HfTiSi (P-62m)
functional: PBEsol+DMFT
largest long-lived d-shell local moment in the paramagnetic state: 0.069 μB
maximum equal-time d-shell moment: 1.627 μB
effective mass enhancement: 1.099

FrMnBr₂Cl (Cmcm)
functional: optB86b-vdW+U
remark: not the ground state; doubtful: it includes the strain energy of another functional's geometry
energy relative to the composition-weighted average of FrMnCl₃ and FrMnBr₃ in their P63/mmc forms: 3.268 meV/atom

LiMgInO₃ (lithium magnesium indium oxide) (Imm2)
functional: GGA-PBEsol
remark: without LO-TO splitting
highest phonon wavenumber at q = 0 (without LO–TO splitting): 572 cm⁻¹

Ca6MgCd3In2 (I4mm), on the lattice of Ca6MgCd3Al2
functional: r²SCAN
lowest Γ-point phonon frequency excluding acoustic modes (imaginary reported as negative): 31.10 cm⁻¹

Cs₂NaAlCl₆ (cesium sodium aluminum chloride) (Fm3̄m)
functional: GGA-PBEsol
lowest Γ-point phonon frequency excluding acoustic modes (imaginary reported as negative): 51.61 cm⁻¹
direction-averaged optical dielectric constant: 2.941
n∞ (orientational average): 1.715
refractive index difference ne − no: 0.000

NaMoTl₂F₆ (sodium molybdenum thallium fluoride) (Fm3̄m), (111) plane strained biaxially by +2%
functional: r²SCAN
remark: without LO-TO splitting
highest phonon wavenumber at q = 0 (without LO–TO splitting): 523 cm⁻¹

wolframite NiWO₄, (100) plane strained biaxially by +3%
functional: PBEsol+SOC
remark: not the ground state
net magnetic moment μ: 0.33 Bohr magnetons per atom

SnSiGe₂ (P4̄m2)
functional: LDA
electronic density of states near the Fermi level (within about 0.4 eV): 0.058 states/eV per atom
highest zone-center phonon frequency of the computed cell: 373.0 cm⁻¹
energy relative to the composition-weighted average of SiGe and SnGe in their F4̄3m forms: 41.65 meV/atom

Be₂SnSiAs₄ (I4̄), (110) plane strained biaxially by +1.6%
functional: PET-OMat-S (machine-learned potential)
lowest Γ-point phonon frequency excluding acoustic modes (imaginary reported as negative): 93.66 cm⁻¹

BiGaO₃ (bismuth gallium oxide) (Cm)
functional: r²SCAN
volume per atom: 13.0 Å3/atom

Al₂SSe₂ (Imm2)
functional: r²SCAN
electron effective mass m*: 0.38 mₑ

ScSCl (P6̄m2)
functional: HSE06+D3
calculated Eg (direct): 2.513 eV

YIn₂S₃ (yttrium indium sulfide) (P3̄m1), cell parameters taken from YSc₂S₃
functional: PET-OMat-S (machine-learned potential)
remark: without LO-TO splitting
highest phonon wavenumber at q = 0 (without LO–TO splitting): 279 cm⁻¹

CsK3H4 (I4/mmm), +2.4% biaxial strain in the (001) plane
functional: r²SCAN+D3(BJ)
lowest Γ-point phonon frequency excluding acoustic modes (imaginary reported as negative): 54.53 cm⁻¹
direction-averaged optical dielectric constant: 2.660
n∞ (orientational average): 1.631
refractive index difference ne − no: -0.010

NaCuGa₂O₄ (sodium copper gallium oxide) (P6̄m2)
functional: HSE06
remark: without LO-TO splitting
highest phonon wavenumber at q = 0 (without LO–TO splitting): 742 cm⁻¹

NiAuIn₄ intermetallic (P4/mmm)
functional: HSEsol+SOC
calculated band gap Eg: 0.00 eV

YGaSi₂ (yttrium gallium silicide) (P4/mmm)
functional: MS-B86bl
volume per atom: 18.3 Å3/atom

HfPdZn₂ intermetallic (P4/mmm)
functional: LDA
electronic density of states near the Fermi level (within about 0.2 eV): 0.591 states/eV per atom
mean Fermi velocity ⟨vF⟩: 5.368 10⁵ m/s

Sn₄O (tin oxide) (Pm3̄m)
functional: GGA-PBEsol
K0: 66 GPa

Ba₂ZnAl₇ intermetallic (P4̄m2)
functional: HSE06
K0: 54 GPa

Bi₂Ti₄O₁₁ (bismuth titanium oxide) (C2/m), (001) plane strained biaxially by -1%
functional: DD-r²SCANH
calculated band gap Eg: 3.89 eV
measured: unstrained Bi2Ti4O11 (monoclinic, C2/c): optical gap = 3.24 eV (powder, UV-Vis diffuse reflectance)

TaMoNb₄W₆ intermetallic (I4/mmm)
functional: SG4
volume per atom: 16.4 Å3/atom

RbKAu₂SeS (Amm2)
functional: PBEsol+SOC
calculated Eg (direct): 1.950 eV

Na₂LiTlI₄ (sodium lithium thallium iodide) (Cmmm)
functional: LDA
Debye temperature derived from elastic moduli: 149.3 K